First-principles data

the Bethe-Salpeter equation (on r2SCAN's bands) run on B2P2O7F2 in R-3, gap: G0W0 finished: BSE-calculated electron–hole binding energy of the lowest-lying spin-singlet exciton = 1.641 eV, E(first bright exciton) − E(S1) = 347 meV, energy spacing from the lowest singlet exciton (S1) to the first nondark one = 347 meV, E(S1) − E(T1) = 436.0 meV
r2SCAN meta-GGA run on TaNb4C4N in C2/m finished: magnetic moment per atom = 0.00 Bohr magnetons per atom
perturbation theory (r2SCAN) run on Tl2GaAlTe4 in I-42m, temperature: 600, bands: hse06, carriers: electrons, doping: 19 finished: ε_inf specified in the AMSET settings = 10.6
phonons alone in r2SCAN, at 300 K run on CaMg2 in P63/mmc finished: mean free path of conduction electrons at 300 K with the r2SCAN meta-GGA = 15.2 nm
r2SCAN+rVV10 run on SiTe in R3m finished: heat of formation = 0.24 eV per atom
r2SCAN meta-GGA run on Ba2Ca2Zn3As3F5(103) surface in P4/nmm finished: surface formation energy = 0.58 J m-2
r2SCAN+rVV10 with independent particles and HSE06's gap, where absorption reaches 1 per μm run on Cu2HgSiTe2Se2 in C2 finished: optical absorption edge taken at α = 1 μm⁻¹ = 0.92 eV
derived from HSE06, and from the Bethe-Salpeter equation (on r2SCAN's bands, from G0W0's gap), with any spin-orbit correction run on ZnSnO2 in Pca21, gap: G0W0 finished: first bright exciton energy with spin-orbit correction = 3.61 eV
r2SCAN meta-GGA run on Na5LiB6O12 in C2 finished: shear modulus = 22 GPa, modulus of elasticity in tension = 59 GPa
r2SCAN+U run on BaCu6O4 in Pbcn finished: magnetic moment per atom = 0.00 Bohr magnetons per atom
r2SCAN meta-GGA run on MgSc2O4 in Imma finished: ρ_calc = 3.59 g/cm^3, cohesive energy = 6.41 eV per atom
r2SCAN+rVV10 run on Ga5As5H5IBr4 in Cm finished: calculated energy band gap = 1.33 eV
r2SCAN+U run on K3MoO4 in P-1 (remark: the magnetic order is undecided) finished: magnetic moment per atom = 0.12 Bohr magnetons per atom
r2SCAN meta-GGA run on La4Tl3 in R-3 finished: bulk modulus = 41 GPa
r2SCAN meta-GGA run on SrLaAlHfO6 in R3 finished: calculated energy band gap = 4.87 eV
r2SCAN meta-GGA run on Sn2PSe(10-14) surface in R-3m finished: surface formation energy = 0.33 J m-2